[r2SCAN meta-GGA] ZrRh₂In₂ (space group P3̄m1): shortest Rh–In bond length = 2.73 angstrom, shortest Zr–Rh bond length = 2.73 angstrom
[r2SCAN meta-GGA] Y2Pt2In (space group P4/mbm): shortest Pt–Pt distance = 2.85 angstrom, shortest Y–Pt bond length = 2.85 angstrom, shortest Pt–In bond length = 3.02 angstrom
[r2SCAN meta-GGA] Nb₂MnCo₃ (space group R3̄m): shortest Mn–Co bond length = 2.39 angstrom, shortest Nb–Co bond length = 2.79 angstrom
[r²SCAN+U] ScZrMoO6 (space group P42nm): shortest Mo–O bond length = 1.92 angstrom, shortest Sc–O bond length = 2.07 angstrom, shortest Zr–O bond length = 2.07 angstrom
[r²SCAN+rVV10] C₁₅H₁₈Cl₂S₂ (space group C2/c): shortest C–H bond length = 1.09 angstrom, shortest C–C distance = 1.37 angstrom, shortest C–S bond length = 1.72 angstrom, shortest C–Cl bond length = 1.85 angstrom
[r²SCAN+rVV10] CH₃N₄NaO₂ (space group P2₁/c): shortest O–H bond length = 0.97 angstrom, shortest N–H bond length = 1.04 angstrom, shortest C–O bond length = 1.26 angstrom, shortest N–N distance = 1.29 angstrom, shortest Na–O bond length = 2.34 angstrom
[r2SCAN meta-GGA] V₆Cr₅Rh (space group Immm): shortest V–Cr bond length = 2.52 angstrom, shortest V–Rh bond length = 2.59 angstrom
[r2SCAN meta-GGA] CaYAgSe₃ (space group Cmcm): shortest Ag–Se bond length = 2.59 angstrom, shortest Y–Se bond length = 2.89 angstrom, shortest Ca–Se bond length = 2.97 angstrom
[r2SCAN meta-GGA] Sr3Sn4Bi (space group I4/mcm): shortest Sn–Sn distance = 2.98 angstrom, shortest Sr–Bi bond length = 3.22 angstrom
[r2SCAN meta-GGA] Ba6Co25S27 (space group P-1): shortest Co–S bond length = 2.23 angstrom, shortest Ba–S bond length = 3.09 angstrom
[r2SCAN meta-GGA] Ni₄Sb₃As (space group P6̄m2): shortest Ni–Ni distance = 2.41 angstrom, shortest Ni–As bond length = 2.53 angstrom, shortest Ni–Sb bond length = 2.57 angstrom
[r2SCAN meta-GGA] Zr₂Ni₂Cu₂GaAl (space group P4̄m2): shortest Ni–Al bond length = 2.64 angstrom, shortest Zr–Ni bond length = 2.64 angstrom, shortest Zr–Cu bond length = 2.65 angstrom, shortest Cu–Ga bond length = 2.66 angstrom
[r2SCAN meta-GGA] TlAgHfSeS₂ (space group P2₁/m): shortest Ag–S bond length = 2.49 angstrom, shortest Hf–S bond length = 2.57 angstrom, shortest Hf–Se bond length = 2.65 angstrom, shortest Tl–S bond length = 3.22 angstrom
[r²SCAN+rVV10] CaHCl₃ (space group P2₁/c): shortest H–Cl bond length = 1.47 angstrom, shortest Ca–Cl bond length = 2.73 angstrom
[r2SCAN meta-GGA] MgMnSb (space group P4/nmm): shortest Mn–Sb bond length = 2.78 angstrom, shortest Mg–Sb bond length = 2.89 angstrom
[r2SCAN meta-GGA] BaGaO(BO₃) (space group Pccn): shortest B–O bond length = 1.36 angstrom, shortest Ga–O bond length = 1.83 angstrom, shortest Ba–O bond length = 2.62 angstrom
[r2SCAN meta-GGA] AgMgSn₂Se₄ (space group P2/m): shortest Mg–Se bond length = 2.75 angstrom, shortest Ag–Se bond length = 2.85 angstrom, shortest Sn–Se bond length = 2.88 angstrom
[r2SCAN meta-GGA] Sc₆GeS₄ (space group Cmcm): shortest Sc–S bond length = 2.49 angstrom, shortest Sc–Ge bond length = 2.71 angstrom
[r2SCAN meta-GGA] MnPt5Sb (space group P4/mmm): shortest Pt–Sb bond length = 2.70 angstrom, shortest Mn–Pt bond length = 2.78 angstrom, shortest Pt–Pt distance = 2.78 angstrom
[r2SCAN meta-GGA] hafnium tin carbide (space group R3m): shortest Hf–C bond length = 2.27 angstrom, shortest Hf–Sn bond length = 3.07 angstrom
[r2SCAN meta-GGA] Fe₁₃Ge₃ (space group Amm2): shortest Fe–Fe distance = 2.41 angstrom, shortest Fe–Ge bond length = 2.43 angstrom
[r2SCAN meta-GGA] Ti3Co4Cu (space group R-3m): shortest Ti–Co bond length = 2.45 angstrom, shortest Co–Cu bond length = 2.56 angstrom
[r2SCAN meta-GGA] Hf₂ZrCu₉ (space group R3̄m): shortest Cu–Cu distance = 2.44 angstrom, shortest Hf–Cu bond length = 2.79 angstrom, shortest Zr–Cu bond length = 2.84 angstrom
[r2SCAN meta-GGA] SrCaMg2F8 (space group I-4): shortest Mg–F bond length = 1.90 angstrom, shortest Ca–F bond length = 2.36 angstrom, shortest Sr–F bond length = 2.44 angstrom